Simulation summary

compound & symmetry & functional & remark & result \\
\hline
MgTiIrPt & I$\bar{4}$m2, #119 & SevenNet-l3i5 (machine-learned potential) & - & arithmetic mean of the Voigt and Reuss shear moduli 43.72 GPa; Hill Young's modulus E$_{H}$ 121.8 GPa; elastic stiffness constant C$_{11}$ 234.2 GPa; elastic stiffness constant C$_{12}$ 142.1 GPa; elastic stiffness constant C$_{13}$ 181.3 GPa; elastic stiffness constant C$_{33}$ 243.1 GPa \\
CuIr$_{3}$In$_{8}$ & Pm$\bar{3}$m, #221 & HSE06 & doubtful & arithmetic mean of the Voigt and Reuss shear moduli 34.19 GPa; Hill Young's modulus E$_{H}$ 92.22 GPa; ν$_{H}$ 0.349; v$_{L}$ (polycrystal) 3.814 km/s; polycrystalline transverse sound velocity 1.838 km/s; Debye temperature from elastic wave velocities 221.8 K \\
Cu$_{2}$SnS$_{2}$Se & Cmc2$_{1}$, #36 & PET-OMat-S (machine-learned potential) & - & arithmetic mean of the Voigt and Reuss shear moduli 23.51 GPa; Hill Young's modulus E$_{H}$ 62.50 GPa; ν$_{H}$ 0.329; v$_{L}$ (polycrystal) 4.302 km/s; polycrystalline transverse sound velocity 2.170 km/s; Debye temperature from elastic wave velocities 260.3 K \\
Mn3Fe5 & R-3m & MEAM (force field) & not the ground state & arithmetic mean of the Voigt and Reuss shear moduli 40.92 GPa; Hill Young's modulus E$_{H}$ 113.0 GPa; elastic stiffness constant C$_{11}$ 235.9 GPa; elastic stiffness constant C$_{12}$ 128.2 GPa; elastic stiffness constant C$_{13}$ 108.6 GPa; elastic stiffness constant C$_{33}$ 253.8 GPa \\
SrCa$_{2}$Cu$_{3}$O$_{6}$ & C2/m, #12 & SevenNet-0 (machine-learned potential) & - & arithmetic mean of the Voigt and Reuss shear moduli 58.50 GPa; Hill Young's modulus E$_{H}$ 149.8 GPa; ω$_{max}$(Γ) of the simulation cell 517.6 cm⁻¹; formation energy referenced to the P4/mmm phases of SrCuO$_{2}$ and CaCuO$_{2}$ 8.308 meV per atom; ν$_{H}$ 0.280; v$_{L}$ (polycrystal) 6.188 km/s \\
KSr2BiO5 & Immm & MACE-MPA-0 (machine-learned potential) & - & arithmetic mean of the Voigt and Reuss shear moduli 36.74 GPa; Hill Young's modulus E$_{H}$ 95.00 GPa; ν$_{H}$ 0.293; v$_{L}$ (polycrystal) 4.888 km/s; polycrystalline transverse sound velocity 2.645 km/s; Debye temperature from elastic wave velocities 337.3 K \\
Si$_{4}$CGe$_{3}$ & Cm, #8 & MACE-MPA-0 (machine-learned potential) & - & arithmetic mean of the Voigt and Reuss shear moduli 39.36 GPa; Hill Young's modulus E$_{H}$ 101.4 GPa; ν$_{H}$ 0.288; Vickers hardness H$_{V}$ from an empirical formula 5.944 GPa; v$_{L}$ (polycrystal) 5.852 km/s; polycrystalline transverse sound velocity 3.194 km/s \\
Co$_{2}$Pt$_{2}$Ni$_{3}$ & R3m, #160 & EAM (force field) & - & arithmetic mean of the Voigt and Reuss shear moduli 58.27 GPa; Hill Young's modulus E$_{H}$ 158.1 GPa; elastic stiffness constant C$_{11}$ 282.9 GPa; elastic stiffness constant C$_{12}$ 150.5 GPa; elastic stiffness constant C$_{13}$ 126.2 GPa; elastic stiffness constant C$_{33}$ 283.8 GPa \\
Ba$_{4}$ZrTa$_{2}$RuO$_{12}$ & R$\bar{3}$m, #166 & MACE-MPA-0 (machine-learned potential) & - & arithmetic mean of the Voigt and Reuss shear moduli 40.17 GPa; Hill Young's modulus E$_{H}$ 108.3 GPa; elastic stiffness constant C$_{11}$ 197.8 GPa; elastic stiffness constant C$_{12}$ 74.04 GPa; elastic stiffness constant C$_{13}$ 76.92 GPa; elastic stiffness constant C$_{33}$ 220.3 GPa \\
HfTi$_{2}$Te$_{3}$ & P$\bar{6}$2c, #190 & PET-OMat-S (machine-learned potential) & - & arithmetic mean of the Voigt and Reuss shear moduli 60.82 GPa; Hill Young's modulus E$_{H}$ 149.4 GPa; ω$_{max}$(Γ) of the simulation cell 243.9 cm⁻¹; formation energy referenced to the P$\bar{6}$m2 phases of TiTe and HfTe 10.69 meV per atom; ν$_{H}$ 0.228; v$_{L}$ (polycrystal) 4.599 km/s \\
Co$_{3}$Pd$_{2}$Ni$_{3}$ & P3m1, #156 & SevenNet-l3i5 (machine-learned potential) & - & arithmetic mean of the Voigt and Reuss shear moduli 72.22 GPa; Hill Young's modulus E$_{H}$ 197.6 GPa; elastic stiffness constant C$_{11}$ 349.0 GPa; elastic stiffness constant C$_{12}$ 210.4 GPa; elastic stiffness constant C$_{13}$ 177.5 GPa; elastic stiffness constant C$_{33}$ 418.1 GPa \\
Pb8SeSTe6 & P-1 & MACE-MPA-0 (machine-learned potential) & - & arithmetic mean of the Voigt and Reuss shear moduli 21.07 GPa; Hill Young's modulus E$_{H}$ 53.69 GPa; ω$_{max}$(Γ) of the simulation cell 147.6 cm⁻¹; formation energy referenced to the C2/m phases of Pb$_{4}$STe$_{3}$ and Pb$_{4}$SeTe$_{3}$ 0.266 meV per atom; ν$_{H}$ 0.274; v$_{L}$ (polycrystal) 2.943 km/s \\
Cs$_{3}$Au$_{2}$I & P4/mmm, #123 & PET-OMat-S (machine-learned potential) & - & arithmetic mean of the Voigt and Reuss shear moduli 6.02 GPa; Hill Young's modulus E$_{H}$ 14.91 GPa; elastic stiffness constant C$_{11}$ 19.92 GPa; elastic stiffness constant C$_{12}$ 4.07 GPa; elastic stiffness constant C$_{13}$ 4.68 GPa; elastic stiffness constant C$_{33}$ 18.78 GPa \\
Mo$_{2}$Pd$_{10}$CuAg$_{3}$ & Amm2, #38 & EAM (force field) & - & arithmetic mean of the Voigt and Reuss shear moduli 35.27 GPa; Hill Young's modulus E$_{H}$ 97.91 GPa; ω$_{max}$(Γ) of the simulation cell 208.4 cm⁻¹; formation energy referenced to the I4/mmm phases of MoPd$_{5}$Ag$_{2}$ and MoPd$_{5}$Cu$_{2}$ 5.196 meV per atom; ν$_{H}$ 0.388; v$_{L}$ (polycrystal) 4.177 km/s \\
La$_{3}$Y$_{2}$GaSe$_{4}$ & Cm, #8 & PET-OMAD-S (machine-learned potential) & - & arithmetic mean of the Voigt and Reuss shear moduli 24.19 GPa; Hill Young's modulus E$_{H}$ 64.31 GPa; ω$_{max}$(Γ) of the simulation cell 177.7 cm⁻¹; formation energy referenced to the I4/m phases of La$_{5}$GaSe$_{4}$ and Y$_{5}$GaSe$_{4}$ 18.21 meV per atom; ν$_{H}$ 0.329; v$_{L}$ (polycrystal) 3.919 km/s \\
Sc$_{3}$ZnN & R$\bar{3}$c, #167 & PBEsol & - & arithmetic mean of the Voigt and Reuss shear moduli 67.82 GPa; Hill Young's modulus E$_{H}$ 169.3 GPa; elastic stiffness constant C$_{11}$ 212.5 GPa; elastic stiffness constant C$_{12}$ 71.80 GPa; elastic stiffness constant C$_{13}$ 54.13 GPa; elastic stiffness constant C$_{33}$ 223.8 GPa \\